First-principles data

r²SCAN+rVV10 predicts that RuAl (110) [Pm-3m] covered by YSi2 (10-10) [P6/mmm] has a work of separation per unit area of 3.76 J/m², a minimum interfacial distance of 2.22 Å and a contact potential difference Φ(YSi2) − Φ(RuAl) of -0.16 eV. r²SCAN+rVV10 gives Ba4Sb2O (101) [I4/mmm] covered by Mg3Sb2 (0001) [P-3m1] a work of separation per unit area of 0.92 J/m², a minimum interfacial distance of 2.78 Å and an interface dipole potential of 1.53 eV. r²SCAN+rVV10 gives Ce (001)/TiC (001) an interface separation energy of 2.45 J/m², a work of adhesion (lesser of the work of separation and twice the metal surface energy) of 2.45 J/m², an equilibrium wetting angle θeq of 48 degrees and an interlayer distance at the interface of 2.23 Å. r²SCAN+rVV10 gives GeF2 (100) [P2_12_12_1] covered by RuAl2 (101) [Fddd] a work of separation per unit area of 1.55 J/m², a minimum interfacial distance of 1.80 Å and an interface dipole potential of 0.94 eV. r²SCAN+rVV10 predicts that Cmcm BaZnOS(001) on Pmn21 Cu2CdSiSe4(010) has a work of separation per unit area of 0.47 J/m², a minimum interfacial distance of 2.27 Å and an interface dipole potential of -0.67 eV. r²SCAN+rVV10 predicts that P63mc BeO(11-20) on F-43m InSb(110) has a work of separation per unit area of 0.24 J/m², a minimum interfacial distance of 3.12 Å and an interface dipole potential of -0.08 eV. r²SCAN+rVV10 predicts that P6/mmm TaB2(10-11) on C2/m Al2O3(100) (remark: this method failed a lab check: work of separation) has a work of separation per unit area of 0.70 J/m². r²SCAN+rVV10 gives Ru (0001)/corundum-structured In2O3 (0001) (remark: this method failed a lab check: a work of adhesion's change between two substrates) an interface separation energy of 1.43 J/m², a work of adhesion (lesser of the work of separation and twice the metal surface energy) of 1.43 J/m² and an equilibrium wetting angle θeq of 124 degrees. r²SCAN+rVV10 gives Pt (111) [Fm-3m] covered by As (0001) [R-3m] a work of separation per unit area of 2.08 J/m², a minimum interfacial distance of 2.37 Å and a contact potential difference Φ(As) − Φ(Pt) of -1.34 eV. r²SCAN+rVV10 gives Cu (001)/ε-TaN-structured TaN (10−11) an interface separation energy of 2.75 J/m², a work of adhesion (lesser of the work of separation and twice the metal surface energy) of 2.75 J/m², an equilibrium wetting angle θeq of 69 degrees and an interlayer distance at the interface of 1.60 Å. r²SCAN+rVV10 predicts that Bi4Se3 (0001) [R-3m] covered by Mo (111) [Im-3m] has a work of separation per unit area of 2.10 J/m², a minimum interfacial distance of 2.86 Å and a contact potential difference Φ(Mo) − Φ(Bi4Se3) of -0.43 eV. r²SCAN+rVV10 gives CdSe (110) [F-43m] covered by AgGaTe2 (110) [I-42d] a work of separation per unit interface area of 0.80 J/m², a minimum distance across the interface of 2.45 Å and an interface dipole energy of -0.13 eV. r²SCAN+rVV10 gives Co (0001)/Sr-terminated SrZrO3 (101) (remark: this method failed a lab check: a work of adhesion's change between two substrates) an interface separation energy of 1.42 J/m², a work of adhesion (lesser of the work of separation and twice the metal surface energy) of 1.42 J/m² and an equilibrium wetting angle θeq of 116 degrees. r²SCAN+rVV10 gives Ta (111) [Im-3m] covered by CaAg (010) [Cmcm] a work of separation per unit area of 2.22 J/m², a minimum interfacial distance of 2.89 Å and a contact potential difference Φ(CaAg) − Φ(Ta) of -1.21 eV. r²SCAN+rVV10 predicts that BaTiO3 (100) [Amm2] covered by LaAsTe (001) [Pnma] has a work of separation per unit area of 1.53 J/m², a minimum interfacial distance of 2.48 Å and an interface dipole potential of -0.03 eV. r²SCAN+rVV10 predicts that V3B4 (110) [Immm] covered by Sn (100) [I4_1/amd] has a work of separation per unit area of 2.45 J/m², a minimum interfacial distance of 2.38 Å and a contact potential difference Φ(Sn) − Φ(V3B4) of -0.79 eV. r²SCAN+rVV10 gives P212121 ZnO2H2(001) on Fm-3m Na2Te(110) a work of separation per unit area of 0.84 J/m², a minimum interfacial distance of 2.20 Å and an interface dipole potential of 1.34 eV. r²SCAN+rVV10 gives P-4m2 AlGaAs2(112) [zincblende (110)] on F-43m HfPdSn(110) a work of separation per unit area of 1.78 J/m², a minimum interfacial distance of 2.48 Å and an interface dipole potential of 0.15 eV. r²SCAN+rVV10 gives Pbca HfO2(010) on P21/m HfSe3(001) a work of separation per unit area of 0.39 J/m², a minimum interfacial distance of 2.91 Å and an interface dipole potential of 0.87 eV. r²SCAN+rVV10 gives ZnGa2O4 (111) [Fd-3m] covered by WSe2 (0001) [P6_3/mmc] a work of separation per unit area of 0.76 J/m², a minimum interfacial distance of 2.35 Å and an interface dipole potential of -0.91 eV. r²SCAN+rVV10 gives CuPd (110)/Na2O (111) (remark: this method failed a lab check: a work of adhesion's change between two substrates) an interface separation energy of 0.68 J/m², a work of adhesion (lesser of the work of separation and twice the metal surface energy) of 0.68 J/m² and an equilibrium wetting angle θeq of 131 degrees. r²SCAN+rVV10 gives Pm-3m LaCd(100) on P42/mnm FeGa3(001) (remark: this method failed a lab check: work of separation) a work of separation per unit area of 2.94 J/m². r²SCAN+rVV10 predicts that Cmcm ZrSi2(001) on Pm-3m NdCd(110) has a work of separation per unit area of 2.18 J/m², a minimum interfacial distance of 2.60 Å and a contact potential difference Φ(ZrSi2) − Φ(NdCd) of 1.01 eV. r²SCAN+rVV10 gives NiAl (110)/Ta2B (101) an interface separation energy of 3.99 J/m², a work of adhesion (lesser of the work of separation and twice the metal surface energy) of 3.99 J/m², an equilibrium wetting angle θeq of 6 degrees and an interlayer distance at the interface of 1.81 Å.